At the Boltzmann equation in the hybrid HSE06 level, La<sub>3</sub>MoO<sub>6</sub> [R-3] shows a mean width of the phonons, as a share of their frequency, in HSE06 at 300 K of 2.1 %.